Computed values

crystal & space group & case & theory & result \\
\hline
MoZn2 & P63/mmc & (11-22) surface & r2SCAN meta-GGA & surface energy per unit area 2.01 J/m2 \\
KDy2CuO4 & P6_3/mmc & - & r²SCAN+U & B_0 103 GPa \\
ScAsO4 & I4_1/amd & temperature: 300 & Boltzmann equation in PET-MAD, on a structure that the potential relaxed and DFT didn't & directionally averaged lattice contribution to the thermal conductivity at 300 K (MLFF + BTE) 10.53 W/mK; κ_L along the highest-κ_L direction (BTE, MLIP, 300 K) 13.19 W/mK; lattice thermal conductivity along the least conductive direction at 300 K (BTE, machine-learned potential) 9.20 W/mK; ratio of κ_L along the most conductive direction to that along the least conductive at 300 K (Boltzmann transport, ML interatomic potential) 1.43; isotopically pure mean κ_L at 300 K (MLIP, BTE) 10.55 W/mK; mean frequency-normalised phonon linewidth at 300 K from MLIP-based Boltzmann transport 1.57 % \\
Cd2GaSbS2 & Cmc2_1 & - & r²SCAN+rVV10 & ΔE_f -0.55 eV atom⁻¹ \\
TaOBr2 & C2/m & - & vdW-DF-cx & theoretical density 6.57 g/cm3; energy above the convex hull of competing phases 7 meV per atom \\
ScVB4 & P6/mmm & - & r2SCAN meta-GGA & net spin moment 0.00 μB/atom \\
Pb2TiSnO6 & P4mm & - & Meep, on r²SCAN with the gap of HSE06 & efficiency of one zone of a flat lens at a wavelength of 633 nm 52 % \\
ordered BaSn1.5Ge1.5 & P-6m2 & - & r2SCAN meta-GGA & ΔE_f -0.40 eV atom⁻¹ \\
GaAlTeSe & P63mc & carriers: holes & PBEsol, with the gap widened to HSE06's & ion-clamped dielectric constant (E_g increased to the HSE06 value) 7.3; static dielectric constant ε_0 with a scissor correction to the HSE06 gap 9.0 \\
Li2Mg7H8Te4 & I-4 & - & r2SCAN meta-GGA & ΔE_f -0.52 eV atom⁻¹ \\
Rb2MgH4 & I4/mmm & wavelength: 248, thickness: 2000, diameter: 50, bias: 3, gap: HSE06, bands: semilocal & HSE06, with r²SCAN's spin-orbit correction & computed energy gap of the photodiode's absorbing layer 4.28 eV \\
RbPd2P2 & Cmcm & - & r2SCAN meta-GGA & ΔE_f -0.58 eV atom⁻¹ \\
Li3Ba2NbN4 & Pnnm & - & HSE06 hybrid DFT & cell volume per atom 17.6 A^3/atom \\
Bi2WO6 & Aea2 & - & r²SCAN with the gap of HSE06, with independent particles & k_film(633 nm) 0.00; film RI at 633 nm 2.37 \\
BaSrLa2Sc2HfRu2As2O8 & I4mm & - & r2SCAN meta-GGA & cell volume per atom 15.5 A^3/atom \\
Pr2ZnNiO6 & P2_1/c & element: Ni & r²SCAN, harmonic & single-axis r.m.s. atomic displacement √⟨u²⟩ of Ni at T = 298 K (r2SCAN meta-GGA) 0.054 Å \\
ZnGaAl2(212) surface & P4/mmm & - & r²SCAN+rVV10 & WF 4.14 eV \\
Sr2HgWO6 & P2_1/c & - & SCAN & theoretical density 7.70 g/cm3 \\
Ca3Sc4O8 & R-3m & - & HSE06 hybrid DFT & cell volume per atom 12.6 A^3/atom \\
LuNiZnGe2 & I-4m2 & - & DFT (PBEsol) & cell volume per atom 15.9 A^3/atom \\
Ni3InGe2 & P6/mmm & compare: mixture & DFT (PBEsol) & V_0 (PBEsol) 14.57 A^3/atom; PBEsol formation energy -0.332 eV atom⁻¹ \\
Sc2HfAu3 & P2_1/m & - & r2SCAN meta-GGA & cell volume per atom 19.8 A^3/atom \\
Sc2CBr & R-3m & spin-orbit: if heavy & r2SCAN meta-GGA & r2SCAN square-wire resistivity ρ (w = 8 nm, T = 300 K, any SOC correction included) 47.1 μΩ-cm \\
Hg2GeTe4 & P2_12_12_1 & - & r²SCAN+rVV10 & net spin moment 0.00 μB/atom \\